First-principles data

formula  symmetry  case  functional  remark  result
O vacancy decorated with 2 H near the interface of Al2O3 on an Ga-terminated GaAs(001) substrate  -  0.1 Å into the amorphous Al2O3 from interface 1, the upper cation-terminated (001) face of GaAs against Al2O3  r2SCAN  one site in one model; a metastable level in HSE06; the passivant doesn't stay bonded at the defect; includes a wider rearrangement of the stack; the same calculation in HSE06 missed its lab check  transition level above valence band of GaAs (+4/+3) 0.36 eV
(010)-oriented β-Ga2O3 with a hydroxylated surface, 5.8 terminal and 5.8 bridge-bonded OH per nm²  -  reaction O-H* + Ga(tBu)3 → O-Ga(tBu)2* + isobutane (first ligand exchange), 1.37 nm² supercell  transition-state theory on HSE06-D3(BJ)//r2SCAN+rVV10  r2SCAN+rVV10 missed its lab check on barriers; a lower path may exist  log10 of the rate constant of crossing the barrier in s⁻¹ (from the adsorbed state, 100 °C) 0.4; log10 of the rate constant of crossing the barrier in s⁻¹ (from the adsorbed state, 200 °C) 3.1; log10 of the rate constant of crossing the barrier in s⁻¹ (from the adsorbed state, 300 °C) 4.8; log10 of the rate constant of crossing the barrier in s⁻¹ (from the adsorbed state, 400 °C) 6.1
clean Cu(111)  -  surface Cu atom (bonded to 9 Cu, and to 2 C of the adsorbate; 0.1 Å above the adsorbate-free surface's top heavy atom; one of 2 alike) beside intact adsorbed C2H2, surface concentration Γ = 1.14 nm⁻²  r2SCAN+rVV10  -  shortest bond length Cu-Cu 2.44 Å; longest bond length Cu-Cu 2.77 Å; shortest bond length Cu-C (to the adsorbate) 2.08 Å; longest bond length Cu-C (to the adsorbate) 2.09 Å
reaction Ir(EtCp)(cod)* → Ir(EtCp)* + cod* on Ir(111) precovered with 0.6 (EtCp) per nm²  -  1.61 nm² cell, cod: 1,5-cyclooctadiene  rev-vdW-DF2  this method missed its lab check on clean surfaces' barriers; a lower path, on which other bonds change too, may exist; DFT didn't follow the whole path; it binds differently on the clean surface; the clean surface's value is doubtful  energy of the transition state less that on the clean surface, both relative to the gas 0.36 eV
Zr(C2H5)CpCl2 adsorbed on Al-terminated D023-ZrAl3(110)  -  -  rev-vdW-DF2  a bond is so stretched that an adsorbate may be little more than its pieces  Zr-Cl bond length within the adsorbate 2.62 Å
theta-alumina  -  pair made of a Hf dopant on an Al site and a H interstitial defect (Hf_Al–H_i), charge -1, spin 1/2, on the Al site with 6 O at a mean 1.93 Å, about Cs symmetry, nucleus: Al with 6 O at 1.86 to 2.06 Å, 3.13 Å from the atom with the most spin, mean of 2 alike  PBEsol on HSE06 geometries  -  quadrupole coupling eQVzz/h of ²⁷Al 4.96 MHz; net spin on the atom (in its Voronoi cell) 0.005 electrons
Cl on O's site in amorphous In-Ga-Zn oxide (In:Ga:Zn = 4:1:1)  -  mean over sites  r2SCAN  a learned potential made the glass; not checked against measurements; a lower hop is often missed; one hop doesn't show how mobile it is; the sites that gave a value needn't be typical  lowest single-hop barrier (charge +1, Cl moves to another place) 1.10 eV
diamond (carbon)  -  substitutional Rh impurity (RhC), spin-polarized, total moment 1 μB at charge state 0 and 0 μB at charge state -1  HISS  the spin is unsure; this method missed its lab check  transition level above valence band (0/-1) 4.59 eV; transition level below conduction band (0/-1) 1.43 eV
4H-silicon carbide  -  pair made of a Mg dopant on a Si site and a vanadium dopant on a Si site, 4H polytype, charge -2, C1 symmetry, local vibrational mode: the highest of 4, mostly of atoms other than the defect's Mg, in a phonon gap  PBEsol at r2SCAN's lattice  its lab check passed, but had no case like this  harmonic wavenumber 690 cm-1
the reaction Mo((CH3)3CN)2(N(CH3)2)2* → Mo((CH3)3CN)(N(CH3)2)2* + (CH3)3CN* on Mo/Si-terminated tetragonal MoSi2(110)  -  -  rev-vdW-DF2  this method puts whole depositions too far uphill  reaction energy (each species adsorbed separately) -1.88 eV
SnF4 (001)  -  reaction Sn* + 4 F* + 4 HCOOH(g) → Sn vacancy + Sn(HCOO)4(g) + 4 HF(g) at a top Sn atom (originally bonded to 6 F), 1.65 nm² supercell  RPBE//r2SCAN+rVV10  r2SCAN+rVV10 missed its lab check on which materials etch  overall reaction energy per atom removed 1.85 eV
bare GaN (10-10) substrate  -  surface N atom (bonded to 3 Ga, and to W of the adsorbate; 0.1 Å above the adsorbate-free surface's top heavy atom) beside intact adsorbed WF6, surface concentration Γ = 1.01 nm⁻²  PBEsol ΔSCF on r2SCAN+rVV10 geometries  its lab check passed, but had no case like this; partly dissociated, with a bond stretched by over 18%  core-level N 1s binding energy (from the vacuum level of the adsorbate-free surface, calibrated to one measured line) 402.80 eV; core-level N 1s binding-energy shift (relative to the substrate's own line) 0.72 eV
BH2OC(CF3)(CHC(CF3)(O))* → BHOC(CF3)(CHC(CF3)(O))* + H* on Rh(100)  -  -  r2SCAN+rVV10//rev-vdW-DF2  not checked against measurements; a lower, chelated state may have been missed  reaction energy (each species adsorbed separately) -0.61 eV
single Rh interstitial in H-free a-SiOC containing 9% C  -  in the -1 charge state, mean over the most stable site of each cell  r2SCAN  this method missed its lab check; the glass is a bond-switching model  distance from Rh to its nearest atom 2.11 Å
surface step HfF4* + SiCl3* → HfF3* + SiCl3F* at the Si-terminated (210) surface of HfSi (axes b < c < a)  -  -  rev-vdW-DF2  this method missed its lab check; further bonds break past the saddle; the top lies below the separated reactants or products  activation barrier from the separately adsorbed reactants 1.48 eV
α-cristobalite SiO2(101) surface with 4.9 single silanol groups per nm²  -  band of the umbrella of CH3 bonded to C (mixed with the C-C stretch of CH2 bonded to C and Ru; 4 modes per cell) at the reacting site after the step O-H* + Ru(EtCp)(dmpd) → O-Ru(dmpd)* + EtCpH (dmpd = 2,4-dimethylpentadienyl), 1.6 nm² surface cell  PBEsol  not checked against measurements; the product may have lower forms; rough, from few k-points  infrared intensity (per cell, summed over both in-plane directions) 21 km/mol
amorphous In-Zn oxide (In:Zn = 5:1)  -  O atom (bonded to 2 In and 1 Zn; to 3 In and 1 Zn without the defect; 2.44 Å from the defect) at interstitial H (charge -1; as H on metal; nearest metals In at 1.9 Å, In at 2.0 Å, Zn at 2.7 Å, In at 2.9 Å and In at 3.5 Å)  r2SCAN  not checked against measurements; a learned potential made the glass; usually not the lowest form at this charge; includes a lasting rearrangement of the glass; without the cell's charged background, about 0.2 eV higher per unit of positive charge; with the core hole its sign may differ  initial-state O 1s binding-energy shift (relative to its element's mean in the defect-free film) -0.66 eV; initial-state O 1s binding-energy shift (relative to the same atom without the defect) -0.33 eV
FeF(CO)2 + F⁺ + 2e⁻ channel in the electron ionization of gas-phase FeF2(CO)2  -  -  CCSD(T)//ωB97X-D3(BJ)  not checked against measurements; a ground state's spin is unsure; spin-contaminated  thermochemical threshold energy at 0 K 22.12 eV
wurtzite zinc oxide  -  As dopant on a Zn site (AsZn), spin-polarized, total moment 1 μB at charge state +2 and 0 μB at charge state +1  HSE06 + one-dimensional multiphonon theory  one charge is never the lowest (negative U); one vibration describes it poorly; near or past the s-wave limit, so it only shows fast capture; such values missed their lab check badly, and real capture can be far faster  direct multiphonon capture cross-section at 300 K (electron capture at charge +2) 1.2e-11 cm²; direct multiphonon capture cross-section at 150 K (electron capture at charge +2) 2.6e-11 cm²; direct multiphonon capture cross-section at 450 K (electron capture at charge +2) 7.6e-12 cm²; direct multiphonon capture coefficient at 300 K (electron capture at charge +2) 0.00029 cm³/s; activation energy of the capture cross-section near 300 K (electron capture at charge +2) -0.03 eV
indium gallium zinc oxide  R3m, no. 160  As dopant on a Ga site (AsGa), ordered model, q = +2, n_def = 1×10²⁰ cm⁻³, without phonon-carrier scattering  HSE06 (partly with r2SCAN force constants) + T-matrix and Boltzmann transport  the same calculation in r2SCAN missed its lab check on dopants that give free carriers; the defect's scattering is probably a little low; the real, disordered material conducts heat much less well  lattice thermal conductivity at 300 K (along c) 16.8 W/(m K)
SiO2 on polar 4H-SiC surfaces  -  C atom (bonded to 1 H at 1.10 Å and 3 Si at 1.86 to 1.87 Å; bonded to the added H; 1.0 Å into the 4H-SiC from the interface at the Si face (0001) of 4H-SiC) at a Si vacancy with added 3 H (charge 0; spin moment 1 μB; 3.1 Å into the 4H-SiC from the interface at the Si face (0001) of 4H-SiC) in a stack  PBEsol ΔSCF on HSE06 geometries  atoms' shifts narrowly missed their lab check; one small model of the interface  initial-state part of the C 1s shift (relative to the mean line inside the 4H-SiC without the defect) -0.13 eV; final-state (screening) part of the C 1s shift (relative to the mean line inside the 4H-SiC without the defect) 0.44 eV
La2Si2O7 in the amorphous state  -  reaction La-O + H2S → La-SH + H-O of one molecule with one La-O bond, at one 2.41 Å bond chosen for a low-lying TS, where the attacked La has 7 O neighbors and the leaving O has 1 Si and 2 La, at 97° and 121° to the bond  rev-vdW-DF2 on r2SCAN+rVV10 geometries  the same calculation in r2SCAN+rVV10 missed its lab check on reaction energies; a learned potential made the glass; other bonds change too; the search is unsure in glasses with a metal; the attacked bond doesn't fully break  reaction energy (from the free gas and the empty glass, negative if favourable) -0.59 eV
monoclinic hafnium oxide  P21/c, no. 14  pair made of an O vacancy and a H interstitial defect (V_O–H_i), 4-coordinate O site, mean O–Hf bond length 2.20 Å, spin-only moments 1 μB (charge 0) and 0 μB (charge -1), charge 0 in a higher-lying local minimum  HSE06  one charge is never the lowest (negative U); one vibration describes it poorly; such values missed their lab check  Huang Rhys factor (charge 0, from the geometry of charge -1) 32; effective phonon energy (charge 0, along the 0/-1 configuration coordinate) 48 meV; Huang Rhys factor (charge -1, from the geometry of charge 0) 25; effective phonon energy (charge -1, along the 0/-1 configuration coordinate) 42 meV
the gas-phase reaction CoCp2 + Si(NH2)4 → Co(NH2)Cp + Si(NH2)3(cyclo[CHCHCHCHCH])  -  second reactant: a molecular model of an amino group; surface modeled: silicon nitride  PW6B95-D3(BJ)//ωB97X-D3(BJ)  not checked against measurements  reaction enthalpy at 298 K 180.7 kJ/mol
V_N–2F complex near the interface of SiO2 on the polar GaN faces  -  1.3 Å deep in GaN, interface 1, Ga-face (0001) GaN/SiO2  HSE06  one site in one model; the defect moves or rebonds away from this site; includes a wider rearrangement of the stack; not checked against measurements  binding energy (positive if bound) relative to 2 separate atoms of interstitial F 4.9 Å into the GaN (Fermi level at the CBM of GaN) 5.31 eV
wurtzite beryllium oxide  -  pair made of a B dopant on a Be site and a H interstitial defect (B_Be–H_i), charge 0, atom: O with 3 Be at 1.57 Å, 2.4 Å from the defect  PBEsol ΔSCF on r2SCAN geometries  such values missed their lab check  core-level O 1s binding-energy shift (relative to the perfect crystal) -1.37 eV
ordered Mg0.5Zn0.5O  Pmc21, no. 26  H dopant on an O site (HO), ordered alloy, Wyckoff position 2a, neighbors: 2 Mg + 2 Zn, mean distance 1.98 Å, elemental reservoirs  rev-vdW-DF2 with HSE06 band edges  not checked against measurements  formation energy with Fermi level in mid gap 3.43 eV; most stable charge with Fermi level in mid gap 1 e
amorphous Ga-Zn oxide (Ga:Zn = 2:1)  -  O atom (bonded to 2 Ga and 2 Zn; 2.84 Å from the defect) at interstitial H (charge -1; as a hydroxyl; nearest metals Zn at 2.3 Å, Ga at 2.4 Å, Ga at 2.5 Å, Ga at 2.7 Å and Ga at 2.8 Å)  LAK on r2SCAN geometries  such values missed their lab check; a learned potential made the glass; metals trap two of the electrons; includes a lasting rearrangement of the glass  quadrupole coupling C_Q of ¹⁷O 2.32 MHz
a-Ga-Zn-O (cation ratio Ga:Zn = 1:5)  -  Zn atom (bonded to 4 O; 3.59 Å from the defect) at an O vacancy holding one H (charge +1; as H on metal; the missing O was bonded to 1 Ga and 2 Zn; nearest metals Ga at 1.7 Å, Zn at 1.9 Å, Zn at 2.1 Å, Ga at 3.2 Å and Zn at 3.2 Å)  HSE06 on r2SCAN geometries  such values missed their lab check; a learned potential made the glass  quadrupole coupling C_Q of ⁶⁷Zn 32.6 MHz
near-interface V_Si in a SiO2/Si0.75Ge0.25(110) stack (Si0.75Ge0.25 strained to Si)  -  d_int = 2.9 Å (in Si0.75Ge0.25, from interface #1)  TASK  one site in one model; a metastable level in HSE06; includes a wider rearrangement of the stack; the carrier is trapped on other atoms nearby; its rebonding leaves an atom further out short of a bond; the same calculation in HSE06 missed its lab check  transition level above valence band of Si0.75Ge0.25 (0/-1) 0.66 eV
a-In-Zn-O (cation ratio In:Zn = 2:1)  -  O atom (bonded to 2 In and 2 Zn; 3.21 Å from the defect) at interstitial H (charge +1; as a hydroxyl; nearest metals In at 2.6 Å, In at 2.7 Å, In at 2.7 Å, Zn at 2.8 Å and In at 2.9 Å)  LAK on r2SCAN geometries  such values missed their lab check; a learned potential made the glass; includes a lasting rearrangement of the glass  quadrupole coupling C_Q of ¹⁷O 3.95 MHz
Si-O scission by HF2⁻(aq) in SiF3-OAl(OH)2(H2O) (Al silicate cluster)  -  associative pathway, 3 additional explicit waters, etchant concentration 1 mol/L  ωB97M-V/C-PCM//B3LYP-D4  this method missed its lab check; in ωB97M-V/SMD it lies below a neighboring minimum, so is no barrier from that side; includes the metal's uptake of water; the metal may hold too few waters; forms with a further bridge, which can be much lower, were left out  Gibbs energy of the second transition state relative to the separated reactants (2 H transfers, 25 °C) -34.9 kJ/mol